Computed values

With r2SCAN+rVV10, we obtain for rhombohedral Ga2HgSe2 (R-3m, No. 166) a formation energy from the elements of -0.49 eV/atom. Calculations on the (100) surface of CaMg4Ag (Pmma) (ending in half a plane of Mg over Mg and CaMgAg) with r²SCAN yield a surface energy σ of 0.85 J m-2. With HSE06, we obtain for interstitial Ga in perovskite GaO3Y (remark: further charges may be stable) an E(3+/2+) - E_VBM of 3.92 eV, an E_CBM - E(3+/2+) of 1.90 eV, an E(2+/+) - E_VBM of 4.97 eV and an E_CBM - E(2+/+) of 0.85 eV. Calculations on the (010) surface plane of orthorhombic Al2O5Ti (Cmc21, No. 36) (outermost layer O (out of AlO2), subsurface Ti, O, O, Al, AlO (out of AlO2) and 2 O, from the bulk band edges) with r²SCAN yield a conduction band minimum below the vacuum level of 5.86 eV. With HSE06, we obtain for the (110) surface plane of tetragonal P4SiSnZn2 (I-4, No. 82) (outermost layer ZnSnP2, subsurface P, from the bulk band edges) a conduction band minimum below the vacuum level of 3.71 eV. Calculations on the (11-21) surface plane of hexagonal NiPW (P-62m, No. 189) (outermost layer 2 P, subsurface 2 W) with r²SCAN yield an E_vac − E_F of 4.48 eV. Calculations on the (010) surface plane of o-Mo9Se11 (outermost layer Se, subsurface 2 Se) with r²SCAN yield a Δz of surface Se (positive away from the slab center) of 0.05 angstrom. Calculations on monoclinic S3Zr (P21/m, No. 11) with r2SCAN+rVV10 yield a vertical distance between the top and bottom atoms of a layer of 5.91 angstrom, a layer strain upon isolation from the bulk of 0.0 %, a bulk interlayer spacing of 8.94 angstrom and a min. interlayer contact length of 3.63 angstrom.